{"formula": "Pd2Te2SeS", "sg": "#156", "case": "2D sheet, 2 layers", "xc": "HSE06+D3(BJ)", "remark": "doubtful", "E_vac − E_F [eV]": 6.23}
{"formula": "SrRhAs", "sg": "#198", "case": "(001) facet, 6.5 Å film", "xc": "optB88-vdW", "E_vac − E_F [eV]": 3.45}
{"formula": "V5Pd", "sg": "C2/m", "case": "(100) surface, 4.4 Å film", "xc": "PBEsol", "E_vac − E_F [eV]": 3.86}
{"formula": "Rh3GeBi2", "sg": "#36", "case": "(100) facet, 17.4 Å film", "xc": "r2SCAN", "E_vac − E_F [eV]": 4.33}